{"formula": "gas-phase reaction Zn(C2H5)Cl → ZnCl + C2H5", "xc": "ωB97M-V//PBE0-D3(BJ)", "remark": "not checked against measurements", "reaction enthalpy at 298 K [kJ mol⁻¹]": 289.0}
{"formula": "gaseous FeBr2(CO)⁻", "case": "quartet, anion of: dibromo(carbonyl)iron", "xc": "ωB97X-D3(BJ)", "ZPE correction [eV]": 0.241, "harmonic wavenumber of the lowest-frequency vibration [1/cm]": 46, "highest normal-mode frequency (harmonic) [1/cm]": 2032}
{"formula": "a free-standing (001) film of 12 cation layers cut from monoclinic (P21/c) HfO2", "case": "bare", "xc": "r2SCAN+rVV10", "remark": "the same calculation in HSE06 missed its lab check; the k-mesh can miss a band edge", "average bulk-referenced IP of the two surfaces [eV]": 7.74}
{"formula": "amorphous SiO2 with 4.1 OH per nm²", "case": "reaction [C2H3O2]* + Ru(dmbd)(CO)3 → [C2H3O2]Ru(dmbd)(CO)2* + CO (Ru(dmbd)(CO)3 = tricarbonyl(2,3-dimethylbutadiene)ruthenium) at a full inhibitor layer of acetic acid (bound by AcOH + OH* → C2H3O2* + H2O; 3.4 per nm²), less one molecule per cell,, 1.45 nm² cell, gas at 10 Pa", "xc": "transition-state theory on rev-vdW-DF2//r2SCAN+rVV10", "remark": "not checked against measurements; one patch of a glass that a learned potential made; the slab has a lower form; with estimated vibrations", "E_a for desorption of the gaseous product (Arrhenius, 250 °C) [eV]": 0.14, "common logarithm of k_des in s⁻¹ for the volatile product at 250 °C": 11.5}
{"formula": "N DB with three Ga back bonds near the SiO₂/GaN interfaces on the polar faces", "case": "0.8 Å into the GaN from interface 2, the N face, (000-1), of GaN against SiO2, total charge 0, reaction: N• + H2 → N-H + H", "xc": "HSE06", "remark": "one path at one site in one model; not checked against measurements", "reaction energy, ΔE [eV]": -0.46}
{"formula": "gas-phase dissociation CF3CF=CH2⁻ → CF3CCH2 + F⁻", "case": "parent molecule: 2,3,3,3-tetrafluoropropene", "xc": "ωB97M-V//ωB97X-D3(BJ)", "remark": "not checked against measurements; the ion is at best metastable", "reaction energy for dissociation at 0 K [eV]": 1.60}
{"formula": "reaction MoF6* + Si* → MoF5* + SiF* on Si-terminated tetragonal MoSi2(112) precovered with 16.9 Si per nm²", "case": "1.24 nm² cell", "xc": "harmonic transition-state theory on RPBE//rev-vdW-DF2", "remark": "the layer rearranges into a lower form than its reference; the surface itself rearranges; the layer has a lower arrangement that the search missed; the path may rise further; only an estimate, as no saddle converged; may be too fast, as any rise to the separated fragments isn't counted", "base-10 logarithm of the per-site forward rate constant in s⁻¹ at 200 °C and unit coverages": -2.6, "base-10 logarithm of the per-site forward rate constant in s⁻¹ at 300 °C and unit coverages": 0.1, "base-10 logarithm of the per-site forward rate constant in s⁻¹ at 400 °C and unit coverages": 2.0}
{"formula": "transfer of C₂H₅ from adsorbed Ru(C₂H₅) to the Ru(10-15) surface, leaving a Ru adatom", "xc": "rev-vdW-DF2", "remark": "this method puts whole depositions too far uphill", "reaction energy at infinite separation of the adsorbed species [eV]": 0.09}
{"formula": "c-In₂O₃", "case": "complex of an oxygen interstitial and an oxygen interstitial, charge +1, spin 1/2, about C1 symmetry, nucleus: In with 6 O at 2.09 to 2.23 Å, 2.2 Å from the atom with the most spin", "xc": "r2SCAN on HSE06 geometries", "remark": "the isotropic part lacks core polarization", "¹¹⁵In isotropic hyperfine constant [MHz]": -38.3, "b(¹¹⁵In) (A∥ = a + 2b) [MHz]": -1.34}
{"formula": "amorphous InGaZnO4 of low density (5.53 g/cm³)", "case": "random O atom, defect-free", "xc": "r2SCAN with a full core hole", "remark": "such values missed their lab check; a learned potential made the glass", "mean O K-edge onset energy of the 3 sites coordinated by 2 In and 2 Zn (at a cross section of 0.25 Mb, 1 eV broadening, aligned to the experimental ZnO peak) [eV]": 531.60, "average K-edge X-ray absorption threshold of the 8 oxygen sites bound to 1 In, 1 Ga and 1 Zn, taken where the cross section reaches 0.25 Mb with 1 eV broadening and calibration against the measured peak of ZnO [eV]": 531.76, "average K-edge X-ray absorption threshold of the 3 oxygen sites bound to 1 In, 1 Ga and 2 Zn, taken where the cross section reaches 0.25 Mb with 1 eV broadening and calibration against the measured peak of ZnO [eV]": 532.40, "site-averaged O K-edge XANES centroid (32 sites, range 528–548 eV, broadening 1 eV, aligned to the experimental ZnO peak) [eV]": 538.53, "spectral centre of mass of the O K-edge absorption (528 to 548 eV, 1 eV smearing, calibrated using the measured peak of ZnO, minimum among 32 sites) [eV]": 538.13, "O K-edge NEXAFS centroid position over 528–548 eV, highest among 32 sites, after broadening by 1 eV and aligning to the peak measured for ZnO [eV]": 538.86}
{"formula": "Zr adatom on the Zr-terminated (110) surface of CuAl₂-type Zr₂Si", "case": "ideal cut, lowest-energy termination", "xc": "PBEsol", "remark": "not checked against measurements; this ideal face wouldn't be stable in equilibrium", "effective formation energy at 300 °C relative to the stoichiometric bulk crystal [eV]": 1.02}
{"formula": "[Y(C₃H₂O₄)(H₂O)₅]⁺(aq)", "case": "capped trigonal prismatic, singlet, ligand bound by 2 carboxyl O; ligand, in any protonation state: malonate", "xc": "B3LYP-D4/C-PCM with no outer waters", "r(Y–O_carboxyl) [angstrom]": 2.248, "r_min(Y–O_water) [angstrom]": 2.377, "longest Y–O(aqua) distance [angstrom]": 2.411}
{"formula": "reaction WCl₅(OH)(g) → WCl₅(g) + OH(g)", "xc": "ωB97M-V//ωB97X-D3(BJ)", "remark": "not checked against measurements", "ΔE_diss(0 K) [eV]": 2.69}
{"formula": "amorphous In-Ga-Zn oxide (In:Ga:Zn = 5:1:6)", "case": "O atom (bonded to 2 In and 2 Zn; 3.14 Å from the defect) at an O vacancy (charge 0; the missing O was bonded to 1 In and 3 Zn; nearest metals In at 1.5 Å, Zn at 1.8 Å, Zn at 1.9 Å, Zn at 2.6 Å and Zn at 3.0 Å)", "xc": "HSE06 on r2SCAN geometries", "remark": "such values missed their lab check; a learned potential made the glass", "C_Q (e²qQ/h) of ¹⁷O [MHz]": 2.52}
{"formula": "SiHBrI₂⁻(g) → SiBrI₂(g) + H⁻(g)", "xc": "ωB97M-V//ωB97X-D3(BJ)", "remark": "not checked against measurements", "reaction energy for dissociation at 0 K [eV]": 4.21}
{"formula": "ScIr₃Si₇", "sg": "R-3c", "case": "r2SCAN structure", "xc": "LAK", "remark": "its Fermi surface is small, so slight doping could change this greatly", "Sharvin conductance per unit area through the (0001) plane [×10¹⁵ S/m²]": 0.0198, "Sharvin conductance per unit area through the (10-10) plane [×10¹⁵ S/m²]": 0.0248, "Sharvin conductance per unit area through the (11-20) plane [×10¹⁵ S/m²]": 0.0247, "Sharvin conductance per unit area through the (10-11) plane [×10¹⁵ S/m²]": 0.0251}